DFT results

With harmonic transition-state theory on rev-vdW-DF2, we obtain for SiHOC(CH3)(CHC(CH3)(O))(ads) → SiOC(CH3)(CHC(CH3)(O))(ads) + H(ads) on Ru(10-15) (remark: this method missed its lab check on barriers; a bond is so stretched that an adsorbate may be little more than its pieces) a log10 of the forward rate constant in s⁻¹ (200 °C) of 11.2, a log10 of the forward rate constant in s⁻¹ (300 °C) of 11.5 and a log10 of the forward rate constant in s⁻¹ (400 °C) of 11.7.